Calculated properties

[GGA-PBEsol] FeCu4Al5 (space group No. 12): formation energy = -0.22 eV per atom
[GGA-PBE] CaF2-type CoSi2, Ag substitutional on Co, 1 in 8: substitution energy = 2.85 eV